Calculated properties

r²SCAN+rVV10 predicts that orthorhombic Sr3SiO (010) on orthorhombic GeAsSe (001) has a separation work of 0.718 J/m^2, a shortest nearest-neighbor distance across the interface of 3.06 Å and an interface dipole barrier of -2.14 eV. r²SCAN+rVV10 gives cubic LiCl (100) on monoclinic As2Te3 (201) a separation work of 0.188 J/m^2, a shortest nearest-neighbor distance across the interface of 3.17 Å and an interface dipole barrier of -0.0616 eV. r²SCAN+rVV10 gives cubic KF (100) on orthorhombic CaBr2 (100) a separation work of 0.108 J/m^2, a shortest nearest-neighbor distance across the interface of 3.32 Å and an interface dipole barrier of -0.347 eV. r²SCAN+rVV10 predicts that cubic LiCl (100) on tetragonal KInTe2 (110) has a separation work of 0.189 J/m^2, a shortest nearest-neighbor distance across the interface of 3.02 Å and an interface dipole barrier of 0.250 eV.